PBEsol gives a neutral Rb vacancy defect in vacancy-ordered double perovskite rubidium hexachlorostannate (36-atom cell, μi = μi(pure element)) a formation energy of 5.40 eV. r²SCAN+D3(BJ) gives neutral O at an interstitial site in t-selenium (27-atom cell, μi = μi(pure element)) a formation energy of -0.07 eV. PBE gives a neutral Ge vacancy (site 3 of 5) in Ge5Si9 [Cm] (42-atom cell, Si-rich) (remark: doubtful) a formation energy of 2.23 eV. PBEsol gives a neutral N vacancy defect (next to 6 Ti) in ZrTi4N5 [C2/m, #12] (30-atom cell, μi = μi(pure element)) a formation energy of 2.91 eV.